We ran HSE06 with spin–orbit coupling on holes in CaPO₃F·2H₂O [No. 2] (remark: The holes are so heavy that they may hop rather than move in bands, which the calculation assumes) and found that its thermoelectric power (TEP) at 600 K with doping of 1e+18 per cubic centimetre is 793 μV/K, its thermoelectric power (TEP) at 600 K with doping of 1e+19 per cubic centimetre is 594 μV/K, its thermoelectric power (TEP) at 600 K with doping of 1e+20 per cubic centimetre is 396 μV/K and its thermoelectric power (TEP) at 600 K with doping of 1e+21 per cubic centimetre is 193 μV/K. When holes in Hf₃SiO₈ [No. 215] is calculated with r2SCAN with spin–orbit coupling (remark: The holes are so heavy that they may hop rather than move in bands, which the calculation assumes), the thermoelectric power (TEP) at 600 K with doping of 1e+18 per cubic centimetre is 900 μV/K, the thermoelectric power (TEP) at 600 K with doping of 1e+19 per cubic centimetre is 702 μV/K, the thermoelectric power (TEP) at 600 K with doping of 1e+20 per cubic centimetre is 503 μV/K and the thermoelectric power (TEP) at 600 K with doping of 1e+21 per cubic centimetre is 304 μV/K.